wurtzite GaP [P63mc], Mn incorporated on the Ga sublattice (Mn_Ga), in the growth that favours it most
functional: r²SCAN with HSE06 band edges
formation energy with Fermi level at valence band top (charge 0): 1.39 eV

Ir1 Rh2 Zn1 [P4/mmm], 193Ir nuclear gamma resonance (NGR) spectrum
functional: r2SCAN
quadrupole splitting (Ir): -1.01 mm/s
field gradient Vzz (Ir): -6.54 ×10²¹ V/m²
field gradient's asymmetry (Ir): 0.00